According to PBE0-D3(BJ), gaseous ZnCl(OSiH3) has a Zn-Cl distance (centre to ligand) of 2.059 Å, a Zn-O distance (centre to ligand) of 1.743 Å, an intrinsic atomic orbital charge on the central Zn of 1.40 e and a Bader charge on the central Zn of 1.20 e.
According to PBE0-D3(BJ), gaseous ZnCl(dmp) (dmp: 3-dimethylaminopropyl) has a Zn-Cl distance (centre to ligand) of 2.134 Å, a Zn-C distance (centre to ligand) of 1.952 Å, a Zn-N distance (centre to ligand) of 2.231 Å, an intrinsic atomic orbital charge on the central Zn of 1.26 e and a Bader charge on the central Zn of 0.96 e.
At the ωB97X-D3(BJ) level, the product complex of the vapor-phase ligand redistribution Al(CH3)2Cl + Zn(C2H5)2 → Al(C2H5)(CH3)2 + Zn(C2H5)Cl (spin-zero state) shows a Zn-Cl distance (bond that the reaction forms) of 2.39 Å and a Zn-Cl Mayer bond order (bond that the reaction forms) of 0.49.
According to ωB97X-D3(BJ), the reactant complex of the gas-phase protolysis ZnCl2 + HN(CH3)2 → Zn(N(CH3)2)Cl + HCl (singlet) has a Zn-Cl distance (bond that the reaction breaks) of 2.15 Å, a Zn-Cl Mayer bond order (bond that the reaction breaks) of 1.01, a H-N distance (bond that the reaction breaks) of 1.02 Å, a H-N Mayer bond order (bond that the reaction breaks) of 0.96, a Zn-N distance (bond that the reaction forms) of 2.10 Å and a Zn-N Mayer bond order (bond that the reaction forms) of 0.42.
According to ωB97X-D3(BJ), gaseous ZnCl(OAc) (name: (acetato)chlorozinc) has a Zn-Cl distance of 2.102 Å, a Zn-O distance (center to ligand) of 2.017 Å, a Cl-Zn-O angle of 147 degrees and a O-Zn-O angle of 66 degrees.
According to ωB97X-D3(BJ), the RhCl3 + Zn(C2H5)2 → Rh(C2H5)Cl2 + Zn(C2H5)Cl ligand-exchange transition state in the gas phase (singlet reaction channel) has a Zn-Cl distance (forming bond) of 4.44 Å and a Zn-Cl Mayer bond order (forming bond) of 0.00.
At the ωB97X-D3(BJ) level, the precursor complex in the gas-phase ligand metathesis of ZnCl2 with AlH(CH3)2 giving ZnHCl and Al(CH3)2Cl (spin-zero state) shows a Zn-Cl distance (bond that the reaction breaks) of 2.30 Å, a Zn-Cl Mayer bond order (bond that the reaction breaks) of 0.61, a Al-H distance (bond that the reaction breaks) of 1.58 Å, a Al-H Mayer bond order (bond that the reaction breaks) of 0.96, a Zn-H distance (bond that the reaction forms) of 3.65 Å and a Zn-H Mayer bond order (bond that the reaction forms) of 0.00.
According to PBE0-D3(BJ), gaseous ZnCl2(AsH3) has a Zn-Cl distance (centre to ligand) of 2.112 Å, a Zn-As distance (centre to ligand) of 2.647 Å, an intrinsic atomic orbital charge on the central Zn of 1.34 e and a Bader charge on the central Zn of 1.06 e.
According to ωB97X-D3(BJ), the bimolecular gas-phase exchange ZnCl2 + AlI3 → ZnClI + AlClI2 has a Zn-Cl distance (reacting bond in the first reactant) of 2.08 Å, a Zn-Cl Mayer bond order (reacting bond in the first reactant) of 1.10, a Hirshfeld charge on the Zn in the first reactant of 0.56 e, a Al-I distance (reacting bond in the second reactant) of 2.43 Å, a Al-I Mayer bond order (reacting bond in the second reactant) of 1.29 and a Hirshfeld charge on the Al in the second reactant of 0.35 e.
At the ωB97X-D3(BJ) level, gaseous ZnCl(iPr-amd)⁻ (doublet, anion of: chloro(N,N'-diisopropylacetamidinato)zinc) shows a Zn-Cl distance of 2.332 Å, a shortest Zn-N distance (center to ligand) of 2.149 Å, a longest Zn-N distance (center to ligand) of 2.154 Å, a smallest Cl-Zn-N angle of 105 degrees, a largest Cl-Zn-N angle of 106 degrees and a N-Zn-N angle of 62 degrees.
According to PBE0-D3(BJ), gaseous [ZnCl(OiPr)]2 has a Zn-Cl distance (centre to ligand) of 2.102 Å, a shortest Zn-O distance (centre to ligand) of 1.914 Å, a longest Zn-O distance (centre to ligand) of 1.926 Å, an intrinsic atomic orbital charge on the central Zn of 1.43 e, a Bader charge on the central Zn of 1.23 e and a distance between the two central atoms of 2.872 Å.
According to ωB97X-D3(BJ), gaseous ZnCl(NEt2)⁻ (doublet, anion of: chloro(diethylamido)zinc) has a Zn-Cl distance of 2.310 Å, a Zn-N distance of 1.935 Å and a Cl-Zn-N angle of 112 degrees.
According to ωB97X-D3(BJ), the gas-phase ligand exchange ZnCl2 + SiH2Cl2 → ZnHCl + SiHCl3 has a Zn-Cl distance (reacting bond in the first reactant) of 2.08 Å, a Zn-Cl Mayer bond order (reacting bond in the first reactant) of 1.10, a Hirshfeld charge on the Zn in the first reactant of 0.56 e, a Si-H distance (reacting bond in the second reactant) of 1.47 Å, a Si-H Mayer bond order (reacting bond in the second reactant) of 0.94 and a Hirshfeld charge on the Si in the second reactant of 0.35 e.
According to ωB97X-D3(BJ), the reactant complex of the gas-phase protolysis ZnCl2 + HCOOH → Zn(HCOO)Cl + HCl (singlet) has a Zn-Cl distance (bond that the reaction breaks) of 2.18 Å, a Zn-Cl Mayer bond order (bond that the reaction breaks) of 0.85, a H-O distance (bond that the reaction breaks) of 1.00 Å, a H-O Mayer bond order (bond that the reaction breaks) of 0.86, a Zn-O distance (bond that the reaction forms) of 2.07 Å and a Zn-O Mayer bond order (bond that the reaction forms) of 0.34.
At the ωB97X-D3(BJ) level, gaseous ZnCl(NC4H8)⁻ (doublet, anion of: chloro(pyrrolidino)zinc) shows a Zn-Cl distance of 2.300 Å, a Zn-N distance of 1.925 Å and a Cl-Zn-N angle of 114 degrees.
At the ωB97X-D3(BJ) level, gaseous ZnClBr⁻ (doublet, anion of: bromochlorozinc) shows a Zn-Cl distance of 2.274 Å, a Zn-Br distance of 2.429 Å and a Br-Zn-Cl angle of 117 degrees.
According to ωB97X-D3(BJ), the product complex of the vapor-phase ligand redistribution TaCl5 + Zn(C2H5)2 → Ta(C2H5)Cl4 + Zn(C2H5)Cl (spin-zero state) has a Zn-Cl distance (bond that the reaction forms) of 2.41 Å and a Zn-Cl Mayer bond order (bond that the reaction forms) of 0.43.
According to ωB97X-D3(BJ), the product complex of the vapor-phase ligand redistribution ZrCl4 + Zn(C2H5)2 → Zr(C2H5)Cl3 + Zn(C2H5)Cl (spin-zero state) has a Zn-Cl distance (bond that the reaction forms) of 2.30 Å and a Zn-Cl Mayer bond order (bond that the reaction forms) of 0.53.
According to ωB97X-D3(BJ), gaseous ZnCl(OAc)⁻ (doublet, anion of: (acetato)chlorozinc) has a Zn-Cl distance of 2.282 Å, a shortest Zn-O distance (center to ligand) of 2.201 Å, a longest Zn-O distance (center to ligand) of 2.212 Å, a Cl-Zn-O angle of 108 degrees and a O-Zn-O angle of 60 degrees.